- TiSi$_2$O$_6$ [#5], +1% biaxial strain in the (100) plane: GGA-PBEsol (remark: doubtful) electron band mass 5.06 m_e
- lead(II) zirconate [#99], on the lattice of PbTiO3: MS2 directionally averaged hole effective mass (harmonic mean) 0.413 m_e
- ZrTlAlAs$_2$ [#115]: GGA-PBE formation energy per atom -0.25 eV per atom
- Co$_3$Ag [#44]: GGA-PBEsol net magnetization 1.22 μ_B/atom
- Co$_3$NiSi$_8$ [#139], +2.25% biaxial strain in the (001) plane, other dimensions held: GGA-PBEsol mean density of states in a window of roughly ±0.4 eV centred on E$_F$ 0.284 states/eV per atom, elastic strain energy 15.17 meV per atom, ⟨σ$_∥$⟩ (tension positive) 8.298 GPa
- MgFe6O8 [Fm-3m]: PBE+U largest atomic spin magnetic moment 3.610 μ_B
- Mo$_2$Si$_5$C$_7$ [#160], +3% biaxial strain in the (0001) plane, other dimensions held: GFN1-xTB (tight binding) mean density of states in a window of roughly ±0.4 eV centred on E$_F$ 0.295 states/eV per atom
- TiVSiGe [#25], +2.4% biaxial strain in the (001) plane: GGA-PBE cell volume per atom 15.1 Å³ per atom
- MgLiP [#62]: GGA-PBEsol electron band mass 0.31 m_e
- Ta3B2Si [P-3m1]: GGA-PBEsol mean density of states in a window of roughly ±0.2 eV centred on E$_F$ 0.371 states/eV per atom
- HfWN2 [P-6m2], at 8 GPa: LDA mean density of states in a window of roughly ±0.2 eV centred on E$_F$ 0.262 states/eV per atom, Fermi velocity averaged over the Fermi surface 2.897 10⁵ m/s
- Ag$_3$Cu$_3$Sn$_2$ [#6], +1.5% shear strain between [010] and [100]: PW91 mean density of states in a window of roughly ±0.2 eV centred on E$_F$ 0.285 states/eV per atom